Computed values

HSE06 ΔSCF on r2SCAN geometries predicts that an O atom (neighbours Ga at 1.94 Å (which has 5 O), In at 2.08 Å (6 O), Zn at 2.12 Å (5 O), In at 2.39 Å (6 O); 2.18 Å from the defect) at an O vacancy (charge +2; the missing O was bonded to 1 In and 3 Zn; nearest metals Zn at 2.0 Å, Zn at 2.1 Å, In at 2.3 Å, Zn at 2.6 Å and In at 3.2 Å) in glassy InGaZnO₄ (remark: not checked against measurements; a learned potential made the glass; without the cell's charged background, about 0.2 eV higher per unit of positive charge) has a core-level O 1s binding-energy shift (relative to its element's mean in the defect-free film) of 0.15 eV.